Simulation summary

Calculations on Si$_{5}$C$_{3}$Ge$_{2}$ (space group C2, #5) with DFT (PBE) (remark: doubtful) yield a conduction-band effective mass of 0.25 m0. Calculations on ordered GeS$_{0.2}$Te$_{0.8}$ (space group Cm, #8) with revPBE yield a conduction-band effective mass of 0.23 m0. With r²SCAN+rVV10, we obtain for SnGeBi$_{4}$Te$_{8}$ (space group C2/m, #12) a conduction-band effective mass of 0.14 m0. Calculations on GaAl$_{3}$In$_{2}$Sc$_{2}$O$_{12}$ (space group R3, #146) with revTPSS yield a conduction-band effective mass of 0.35 m0. Calculations on Zn4TiSiO8 (space group F-43m) with r²SCAN+rVV10 yield a conduction-band effective mass of 0.34 m0. Calculations on sodium tantalum niobium sulfide (Na$_{2}$TaNbS$_{6}$) (space group R3, #146) with DFT (PBE) yield a conduction-band effective mass of 0.52 m0. Calculations on Zn3SSeTe (space group P3m1) with DFT (PBEsol) (remark: doubtful: the gap is so narrow that the bands may be inverted) yield a conduction-band effective mass of 0.08 m0. With r2SCAN meta-GGA, we obtain for SnSi$_{2}$Ge$_{3}$ (space group Pmn2$_{1}$, #31) (remark: doubtful: the gap is so narrow that the bands may be inverted) a conduction-band effective mass of 0.28 m0.